Computed values

Q: What does r²SCAN give for Rb2PdC2 in P-3m1 (at 300 K)?
A: The lattice thermal conductivity in 100 nm grains is 5.7 W/(m K) and the heat capacity weighted anharmonic linewidth percent of frequency is 2.6.

Task: estimate the r²SCAN result for SrB5O7F3 in Cmc21 (at 300 K).
Answer: lattice thermal conductivity in 100 nm grains 2.1 W/(m K) and heat capacity weighted anharmonic linewidth percent of frequency 1.8